According to r2SCAN, Sr2InN in Cmcm has an enthalpy of formation of -0.7 eV atom⁻¹. According to BEEF-vdW, Nb3Ir4Ga in I4/mmm has an enthalpy of formation of -0.4 eV atom⁻¹. At the MS2 level, Y2NiZn in Amm2 shows an enthalpy of formation of -0.3 eV atom⁻¹. According to HSEsol, Mg11InSe8S4 in P1 has an enthalpy of formation of -1.3 eV atom⁻¹.